optB88-vdW//r2SCAN+rVV10 run on clean Co(0001) surface, reaction MoO2Cl2 → MoOCl2* + O* at a full inhibitor layer of (dimethylamino)trimethylsilane (bound by SiMe3(NMe2) → SiC5H14N* + ½ H2; 2.0 per nm²), 1.47 nm² cell (remark: not checked against measurements; its electronic state is in doubt) finished: transition-state level, with the zero of energy at the separated reactants = -1.62 eV, energy barrier with respect to the adsorbed state = 0.87 eV, transition-state energy difference between the inhibited and uninhibited surfaces (inhibited − uninhibited, each at its best site) = -0.12 eV
optB88-vdW//r2SCAN+rVV10 run on β-Si3N4(0001) with 6.0 OH and 6.0 NH per nm², reaction N-H* + Hf(NO3)4 → N-Hf(NO3)3* + HNO3, 1.50 nm² cell (remark: r2SCAN+rVV10 missed its lab check on barriers; other bonds change too; the slab has a lower form) finished: transition-state level, with the zero of energy at the separated reactants = 0.26 eV